First-principles data

r²SCAN run on WIr3/CdS(000-1) contact finished: energy per unit interface area = 1.40 J m⁻²
r²SCAN run on MgPd/ZnO(000-1) contact finished: energy per unit interface area = -0.73 J m⁻²